Computed values

orthorhombic ZnSnAsP (001) (I2₁2₁2₁) by the study of adsorption in HSE06+D4 (starting from r2SCAN's structures) => adsorption energy of CO by HSE06+D4 -0.38 eV